HSE06, as a correction to r²SCAN+rVV10 gives the (11$\bar{1}$) Cd$_{2}$Zn$_{2}$TeSe$_{3}$ surface [C2] a HSE06 ionization potential of 6.02 eV and a depth of the HSE06 conduction band edge below the vacuum level at the most stable surface of 4.17 eV. r2SCAN predicts that UPtAl [P-62m] has a volumetric mass density of 12.80 g cm⁻³, an energy relative to the most stable decomposition products of -87 meV per atom, a cohesive energy of 5.79 eV atom⁻¹ and a density of states at the Fermi energy of 0.57 per eV per atom.